Calculated properties

copper (Cu) (space group Fm-3m), substitutional Ta-Ta pair on Cu sites, 3.57 Å pair in a 108-site cell, parent sites 3.57 Å apart, 4 host atoms common to both first shells by DFT-r2SCAN => local magnetic moment on Ta 0.00 μ_B